Calculated properties

With GGA-PBEsol, we obtain for the (10-10) facet of Rh-Co compound RhCo in R-3m (4.6 Å film) a mean density of states in a window of roughly ±0.2 eV centred on E_F of 1.557 states/eV per atom, a spin polarization near E_F of -27.27 % and a maximum atom-resolved spin moment of 2.053 μB.

With GGA-PBE, we obtain for the (010) facet of GeNi2Si in Pmn2_1 (16.0 Å film) a mean density of states in a window of roughly ±0.2 eV centred on E_F of 0.462 states/eV per atom.

With r²SCAN, we obtain for the (100) facet of SrSnP (strontium tin phosphide) in P4/nmm (4.3 Å film) a mean density of states in a window of roughly ±0.2 eV centred on E_F of 0.314 states/eV per atom.

With optB88-vdW, we obtain for the (110) facet of Ge2HfSi2Ti in F222 (8.6 Å film) a mean density of states in a window of roughly ±0.2 eV centred on E_F of 0.611 states/eV per atom.

Calculations on a (001) film of WSi2 (about 12 Å thick, with As for the outermost Si) with PBE+SOC yield a mean density of states in a window of roughly ±0.2 eV centred on E_F of 0.646 states/eV per atom.

With LDA (VWN), we obtain for the (111) surface of L12 Pd3Fe in Pm-3m (11.2 Å film) a mean density of states in a window of roughly ±0.2 eV centred on E_F of 1.029 states/eV per atom, a spin polarization near E_F of -49.50 % and a maximum atom-resolved spin moment of 3.280 μB.

With GGA-PBE, we obtain for Pt3Ge2 (platinum germanide) in Cmcm a mean density of states in a window of roughly ±0.2 eV centred on E_F of 0.422 states/eV per atom.

With GGA-PBE, we obtain for the (100) surface of SrPd2As2 in I4/mmm (4.4 Å film) a mean density of states in a window of roughly ±0.2 eV centred on E_F of 0.451 states/eV per atom.

Calculations on a sheet of Pt3Te2 in I4/mmm (1 layer) with rev-vdW-DF2 (remark: doubtful) yield a mean density of states in a window of roughly ±0.2 eV centred on E_F of 0.392 states/eV per atom.

With LDA, we obtain for a (10-11) film of TiO (about 7 Å thick, with S for the outermost O) a mean density of states in a window of roughly ±0.2 eV centred on E_F of 0.706 states/eV per atom.

Calculations on the (111) surface of Pt in Fm-3m (20.6 Å film) with PBE+rVV10L yield a mean density of states in a window of roughly ±0.2 eV centred on E_F of 1.946 states/eV per atom.

Calculations on Li2CuGe (lithium copper germanide) in F-43m with WC yield a mean density of states in a window of roughly ±0.2 eV centred on E_F of 0.257 states/eV per atom and a Fermi velocity averaged over the Fermi surface of 9.512 10⁵ m/s.